{"compound": "CrO3(O2)²⁻ (aq)", "system": "tetrahedral, singlet, ligand bound by 1 O; ligand, in any protonation state: peroxide", "method": "B3LYP-D4/C-PCM with no outer waters", "ZPE [kJ/mol]": 37.2, "CN_Cr": 4}